cyclo-CH2CH2CH2CH2CH2CH2 adsorbed on Ru(0001) / detailed balance with unit sticking on r2SCAN+rVV10//rev-vdW-DF2 (remark: the same calculation in rev-vdW-DF2 missed its lab check on binding energies) / log10(kd/s⁻¹) for desorption at 200 °C: 5.7 / log10(kd/s⁻¹) for desorption at 300 °C: 7.4 / log10(kd/s⁻¹) for desorption at 400 °C: 8.5
third transition state in the aqueous cleavage of the Hf-O bond of Hf(OH)3-OZr(OH)3 (a cluster model of doped or mixed HfO2) by F⁻, 3 further explicit waters, etchant at 1 mol/L, a path on which the metal first binds the new group; at this point: Hf-O breaks / ωB97M-V/SMD//B3LYP-D4 / Wiberg bond index of the Hf–O bond to the leaving group: 0.07 / IAO partial charge of the central Hf: 1.80 e / intrinsic atomic orbital (IAO) charge of the departing oxygen: -0.88 e